DFT results

## HfGeTe (P4/nmm), (001) surface
r²SCAN+rVV10 results
surface energy: 0.30 J/m2

## hexagonal Ba5NiBi3 (P63/mcm, #193), (10-12) surface plane
DFT-r2SCAN results
remark: perhaps lowered by a distortion
surface energy: 0.36 J/m2